[r2SCAN meta-GGA] La₃BiO₃(102̄) surface [C2/m], 2 O termination above O, from the bulk band edges: ionization energy = 3.0 eV
[HSE06 hybrid DFT] La₃AuSiS₇(101̄0) surface [P6₃], S termination above S and La, from the bulk band edges: ionization energy = 6.1 eV